Computed values

When Co4CuAl5 (space group P4/mmm) is calculated with HSE06 (remark: doubtful: it includes the strain energy of another functional's geometry), the ΔH_f is -0.40 eV per atom.

When SSe₇Sn₃Ti (space group Pm) is calculated with OFR2 (remark: doubtful: it includes the strain energy of another functional's geometry), the ΔH_f is -0.59 eV per atom.

We ran r²SCAN on Co3Pt5 (space group Cmmm) (spins ferromagnetic) (remark: doubtful: the run may have ended in a false, metastable or unconverged electronic or spin state) and found that its ΔH_f is -0.14 eV per atom.

We ran r²SCAN on As₂Ga₄NP (space group P4̄m2) and found that its ΔH_f is -0.32 eV per atom.

When In2B2As3Bi (space group Fmm2) is calculated with PET-OMat-S (machine-learned potential), the ΔH_f is 0.27 eV per atom.

We ran r2SCAN+D3(BJ) on C4H4Cl2HgN2 (space group C2/c) and found that its ΔH_f is -0.16 eV per atom.

We ran TM on Be₃Mg₃Se₅Te (space group P3m1) and found that its ΔH_f is -0.86 eV per atom.

We ran HSE06 on LaAlSi2 (space group P-3m1) and found that its ΔH_f is -0.57 eV per atom.

When Co₂MnNi₂Pt₅ (space group P2/m) is calculated with optB86b-vdW (remark: doubtful: it includes the strain energy of another functional's geometry), the ΔH_f is -0.12 eV per atom.

When SbV₂ (space group I4/mmm) is calculated with LDA (remark: doubtful: it includes the strain energy of another functional's geometry), the ΔH_f is -0.08 eV per atom.

When As2SSe2 (space group R-3m) is calculated with PET-OMat-S+D3(BJ) (machine-learned potential), the ΔH_f is -0.16 eV per atom.

When sulphur dioxide (space group Fm3̄m) is calculated with SevenNet-0 (machine-learned potential) (remark: doubtful: it includes the strain energy of another functional's geometry), the ΔH_f is 0.68 eV per atom.